First-principles data

Calculations on Cu$_{2}$SSe in P3m1 with PBEsol+SOC yield a computed band gap of 0.00 eV.